First-principles data

compound & symmetry & system & theory & remark & ΔE$_f$ [eV] \\
\hline
hexagonal Al3 Mg2 Rh1 & P6$_3$/mmc & neutral Mg antisite on the Rh site, 36-atom host supercell, chemical potentials taken from the elemental phases & HSE06 & doubtful: it includes the strain energy of another functional's geometry & 3.3 \\
LiSnAs & R-3m & neutral Sn-on-As antisite, 24-atom cell, from the pure elements & r²SCAN & doubtful & 1.2 \\